Crystal & Case & Theory & Remark & Energy relative to the mean of the two neighbouring charge states (positive if this form is never stable) [eV] \\
\hline
amorphous InGaZnO4 & O vacancy holding one H (charge 0; as H on metal; the missing O was bonded to 3 In; nearest metals In at 2.0 Å, In at 2.2 Å, In at 2.3 Å, Zn at 3.1 Å and In at 3.1 Å) & DFT-HSE06 & not checked against measurements; a learned potential made the glass; the structure isn't a minimum in HSE06; a separate and much higher structure than the next lower charge's; it may ionize in a larger cell & 2.10 \\